Computed values

cubic NbAgCu4 (F-43m); r2SCAN; bulk modulus 170 GPa
cubic Nb7Ge (Pm-3); r2SCAN; bulk modulus 178 GPa
tetragonal AlPd6Te (P4/mmm), on the lattice of ScPd6Te; HSE06; bulk modulus 127 GPa
monoclinic MgCuGaTe3 (Cm); r2SCAN; bulk modulus 47 GPa
monoclinic vanadyl phosphate (C2/c); PET-OMAD-S (machine-learned potential); bulk modulus 76 GPa
HgIn4As4Se (R3m); PET-OMat-S+D3(BJ) (machine-learned potential); bulk modulus 52 GPa
alpha′-Ag3In; optPBE-vdW; bulk modulus 74 GPa
cubic MnCo2In (Fm-3m); optB88-vdW; bulk modulus 160 GPa
cubic Ti3Sn (Pm-3m); PET-OMat-S (machine-learned potential); bulk modulus 95 GPa
cubic Hg3SnS4 (Pm-3m); PET-MAD-S 1.6 (machine-learned potential); bulk modulus 69 GPa
monoclinic ordered Mg1.5Zn0.25Cd0.25RhSi (Cm); SevenNet-l3i5 (machine-learned potential); bulk modulus 88 GPa
tetragonal ZrPt3 (I4/mmm), on the lattice of ZrAl3; r2SCAN; bulk modulus 171 GPa
tetragonal PtNi2CuAl4 (P4mm); PBEsol; bulk modulus 167 GPa
triclinic ordered BaSi0.5Ge0.5Te3 (P-1), P-1 order with 100% unlike pairs; SevenNet-l3i5 (machine-learned potential); bulk modulus 16 GPa
Pt5Al3 (Pbam); r2SCAN; bulk modulus 221 GPa
orthorhombic Cr5PtPdNi3 (Amm2); PET-OMat-S (machine-learned potential); bulk modulus 218 GPa